Computed values

[r2SCAN+rVV10] Rb2ZrAs2S6 in No. 147: unsigned quadrupole coupling constant (QCC) of Zr = 3.37 MHz, max. NQR freq. (Zr) = 1.01 MHz, As-site Vzz = -18.2 ×10²¹ V/m², EFG asymmetry (As) = 0.00, unsigned quadrupole coupling constant (QCC) of As = 137 MHz, max. NQR freq. (As) = 68.4 MHz
[r2SCAN+rVV10] Sb(SO4)F3 in No. 19: unsigned quadrupole coupling constant (QCC) of S = 7.28 MHz, max. NQR freq. (S) = 3.70 MHz
[r2SCAN meta-GGA] Nb2Co2InSb in I-42d: unsigned quadrupole coupling constant (QCC) of Co = 12.7 MHz, max. NQR freq. (Co) = 2.57 MHz, In-site Vzz = -0.67 ×10²¹ V/m², EFG asymmetry (In) = 0.00, unsigned quadrupole coupling constant (QCC) of In = 12.6 MHz, max. NQR freq. (In) = 2.10 MHz
[r2SCAN+U] LaCrTeO6 in No. 163: unsigned quadrupole coupling constant (QCC) of Cr = 3.63 MHz, max. NQR freq. (Cr) = 1.81 MHz, Te-site Vzz = 2.82 ×10²¹ V/m², EFG asymmetry (Te) = 0.04, O-site Vzz = 9.57 ×10²¹ V/m², EFG asymmetry (O) = 0.57
[r2SCAN meta-GGA] LaAu2In in No. 194: unsigned quadrupole coupling constant (QCC) of In = 217 MHz, max. NQR freq. (In) = 36.2 MHz
[r2SCAN meta-GGA] IrPdZnIn in No. 47: unsigned quadrupole coupling constant (QCC) of Zn = 11.7 MHz, max. NQR freq. (Zn) = 3.46 MHz, In-site Vzz = 8.69 ×10²¹ V/m², EFG asymmetry (In) = 0.04, unsigned quadrupole coupling constant (QCC) of In = 162 MHz, max. NQR freq. (In) = 27.0 MHz
[r2SCAN meta-GGA] EuRu2Si2 in No. 139: unsigned quadrupole coupling constant (QCC) of Ru = 88.5 MHz, max. NQR freq. (Ru) = 26.5 MHz, Si-site Vzz = 3.24 ×10²¹ V/m², EFG asymmetry (Si) = 0.00
[r2SCAN+rVV10] C5H7ClN2O3S in P21/c: unsigned quadrupole coupling constant (QCC) of Cl = 70.6 MHz, max. NQR freq. (Cl) = 35.5 MHz
[r2SCAN+rVV10] Cs2NbTe3 in No. 63: unsigned quadrupole coupling constant (QCC) of Nb = 85.7 MHz, max. NQR freq. (Nb) = 14.3 MHz
[r2SCAN meta-GGA] Ba2Sc2Sn2O in No. 139: unsigned quadrupole coupling constant (QCC) of O = 0.970 MHz, max. NQR freq. (O) = 0.291 MHz
[r2SCAN+U] CeBiO2Cl2 in P4mm: unsigned quadrupole coupling constant (QCC) of O = 3.27 MHz, max. NQR freq. (O) = 0.888 MHz
[r2SCAN+rVV10] Rb2KSbS4 in No. 121: unsigned quadrupole coupling constant (QCC) of K = 4.60 MHz, max. NQR freq. (K) = 2.30 MHz, Sb-site Vzz = -0.39 ×10²¹ V/m², EFG asymmetry (Sb) = 0.00, unsigned quadrupole coupling constant (QCC) of Sb = 5.17 MHz, max. NQR freq. (Sb) = 1.55 MHz
[r2SCAN meta-GGA] LaNiCu2Al4 in R-3m: unsigned quadrupole coupling constant (QCC) of Ni = 4.27 MHz, max. NQR freq. (Ni) = 2.14 MHz, Cu-site Vzz = -0.78 ×10²¹ V/m², EFG asymmetry (Cu) = 0.00, unsigned quadrupole coupling constant (QCC) of Cu = 4.13 MHz, max. NQR freq. (Cu) = 2.07 MHz
[r2SCAN meta-GGA] Nb4CuSi in No. 124: unsigned quadrupole coupling constant (QCC) of Cu = 2.94 MHz, max. NQR freq. (Cu) = 1.47 MHz, Si-site Vzz = 4.14 ×10²¹ V/m², EFG asymmetry (Si) = 0.00
[r2SCAN meta-GGA] K2CaPbF6 in P21/c: unsigned quadrupole coupling constant (QCC) of Ca = 0.659 MHz, max. NQR freq. (Ca) = 0.138 MHz, Pb-site Vzz = 4.00 ×10²¹ V/m², EFG asymmetry (Pb) = 0.60
[r2SCAN meta-GGA] Ba8NiAu2Zn in No. 10: unsigned quadrupole coupling constant (QCC) of Zn = 5.84 MHz, max. NQR freq. (Zn) = 1.60 MHz
[r2SCAN meta-GGA] Sc4Pd4Pt5 in No. 87: unsigned quadrupole coupling constant (QCC) of Pd = 97.5 MHz, max. NQR freq. (Pd) = 27.3 MHz
[r2SCAN+rVV10] RbKCl6 in No. 10: unsigned quadrupole coupling constant (QCC) of K = 1.33 MHz, max. NQR freq. (K) = 0.663 MHz
[r2SCAN meta-GGA] HoBi2O4I in P4/mmm: unsigned quadrupole coupling constant (QCC) of O = 4.00 MHz, max. NQR freq. (O) = 1.09 MHz, I-site Vzz = 14.7 ×10²¹ V/m², EFG asymmetry (I) = 0.00, unsigned quadrupole coupling constant (QCC) of I = 244 MHz, max. NQR freq. (I) = 73.3 MHz
[r2SCAN meta-GGA] HfTaNb4 in No. 12: unsigned quadrupole coupling constant (QCC) of Ta = 270 MHz, max. NQR freq. (Ta) = 54.5 MHz
[r2SCAN meta-GGA] Pd4Ag3Bi in No. 139: unsigned quadrupole coupling constant (QCC) of Bi = 111 MHz, max. NQR freq. (Bi) = 18.5 MHz
[r2SCAN meta-GGA] TiVB4 in No. 71: unsigned quadrupole coupling constant (QCC) of V = 2.63 MHz, max. NQR freq. (V) = 0.560 MHz, B-site Vzz = 0.36 ×10²¹ V/m², EFG asymmetry (B) = 0.29, unsigned quadrupole coupling constant (QCC) of B = 0.358 MHz, max. NQR freq. (B) = 0.181 MHz
[r2SCAN+U] Ti2V2O7 in No. 12: unsigned quadrupole coupling constant (QCC) of V = 4.69 MHz, max. NQR freq. (V) = 0.963 MHz
[r2SCAN meta-GGA] Ta3VRu2 in No. 123: unsigned quadrupole coupling constant (QCC) of Ru = 46.6 MHz, max. NQR freq. (Ru) = 14.0 MHz